Calculated properties

| Crystal | Symmetry | Functional | Anisotropic Eliashberg Tc [K] |
|---|---|---|---|
| Ti2MoC3 | Pnma | anisotropic Eliashberg theory in PBEsol | 9.9 |
| CoPd2Te2 | Ibam, orthorhombic | anisotropic Eliashberg theory in PBEsol | 0.0 |